DFT results

LuBiO4 [Cmmm] / r²SCAN / theoretical density 8.93 g cm⁻³ / energy above the lowest-energy combination of other phases 27 meV atom⁻¹ / E_coh per atom 5.15 eV/atom